DFT results

Crystal  System  Functional  ZPL (e⁻ capture at q = -2) [eV]  Relaxation energy E_rel (electron capture, initial charge -2) [eV]  ⟨ħω⟩ (e⁻ capture, initial q = -2) [meV]  Lower limit of the Huang-Rhys parameter for electron capture at q = -2  Classical barrier for nonradiative electron capture in the -2 charge state [eV]  Emission maximum assuming radiative electron capture by a center of charge -2 [eV]
B-tantala  Ag_Ta  HSE06  2.83  0.98  77  12.7  0.87  1.85